First-principles data

Task: estimate the PBEsol result for tetragonal Nb₂MoSi₂ (space group P4/mbm).
Answer: formation energy per atom -0.62 eV atom⁻¹

Task: estimate the BEEF-vdW result for Cd2GeSiAs4 (space group P1) (remark: doubtful: it includes the strain energy of another functional's geometry).
Answer: formation energy per atom 0.01 eV atom⁻¹

Q: What does SevenNet-0 (machine-learned potential) give for orthorhombic Fe₃PdPtNi₇ (space group Pmmm)?
A: The formation energy per atom is -0.01 eV atom⁻¹.

Task: estimate the LDA result for cubic CsFeO₂ (remark: not the ground state; doubtful: it includes the strain energy of another functional's geometry).
Answer: formation energy per atom -1.49 eV atom⁻¹

Task: estimate the mBEEF result for Mg4MnSTe4 (space group I-4) (remark: doubtful: it includes the strain energy of another functional's geometry).
Answer: formation energy per atom -1.04 eV atom⁻¹

Q: What does HSE06 give for tetragonal Pd₃Ni₃GeSi₅ (space group P4mm)?
A: The formation energy per atom is -0.48 eV atom⁻¹.

Task: estimate the r2SCAN result for rhombohedral Nb₂AuAl₃ (space group R-3m).
Answer: formation energy per atom -0.51 eV atom⁻¹

Task: estimate the LAK result for tetragonal NbOF₂ (space group P4/mmm) (remark: doubtful: it includes the strain energy of another functional's geometry).
Answer: formation energy per atom -2.98 eV atom⁻¹

Q: What does PBEsol give for tetragonal Y₆In₃O₂ (space group I4/mmm)?
A: The formation energy per atom is -1.38 eV atom⁻¹.

Task: estimate the PET-OMat-S (machine-learned potential) result for tetragonal Ir₅CoNi₂ (space group I4/mmm).
Answer: formation energy per atom 0.07 eV atom⁻¹

Q: What does r2SCAN give for monoclinic Co₂Cu₃Ni₃ (space group Pm)?
A: The formation energy per atom is 0.07 eV atom⁻¹.

Task: estimate the PBEsol+D3(BJ) result for rhombohedral Mg₂InSbO₆ (space group R3).
Answer: formation energy per atom -2.12 eV atom⁻¹

Task: estimate the SevenNet-l3i5 (machine-learned potential) result for YC (space group Cmcm).
Answer: formation energy per atom -0.07 eV atom⁻¹

Task: estimate the LDA result for WMoIrCu (space group Pmm2) (remark: doubtful: it includes the strain energy of another functional's geometry).
Answer: formation energy per atom -0.02 eV atom⁻¹

Q: What does PET-OMat-S+D3(BJ) (machine-learned potential) give for Mg5STe4 (space group Imm2)?
A: The formation energy per atom is -0.93 eV atom⁻¹.

Task: estimate the HSE06 result for orthorhombic Ta₂Ni₃PdAu₂ (space group Ibam) (Ibam chemical order, 25% hetero-pairs) (remark: doubtful: it includes the strain energy of another functional's geometry).
Answer: formation energy per atom -0.20 eV atom⁻¹

Q: What does rSCAN give for Sc2TiAs3 (space group P-3m1) (remark: doubtful: it includes the strain energy of another functional's geometry)?
A: The formation energy per atom is -1.40 eV atom⁻¹.

Q: What does RPA@r2SCAN give for monoclinic NiPdTi₂ (space group Pm) (remark: doubtful: it includes the strain energy of another functional's geometry)?
A: The formation energy per atom is -0.42 eV atom⁻¹.

Task: estimate the HSE06 result for Ca2LaNaSe4 (space group Cmmm).
Answer: formation energy per atom -2.08 eV atom⁻¹

Task: estimate the SevenNet-0 (machine-learned potential) result for HgPb2Sn2Te5 (space group R3m).
Answer: formation energy per atom -0.31 eV atom⁻¹

Task: estimate the MACE-MPA-0 (machine-learned potential) result for orthorhombic Ta₆W₅Ru (space group Immm).
Answer: formation energy per atom -0.18 eV atom⁻¹

Task: estimate the HSE06 result for hexagonal ZrCu₂Sn (space group P6₃/mmc) (remark: doubtful: it includes the strain energy of another functional's geometry).
Answer: formation energy per atom -0.33 eV atom⁻¹

Task: estimate the PET-OMat-S (machine-learned potential) result for rhombohedral Hg₄CdSe₂Te₃ (space group R3m).
Answer: formation energy per atom -0.24 eV atom⁻¹

Q: What does RPA@r2SCAN give for orthorhombic LiCuN (space group Pmn2₁) (remark: doubtful: it includes the strain energy of another functional's geometry)?
A: The formation energy per atom is 0.07 eV atom⁻¹.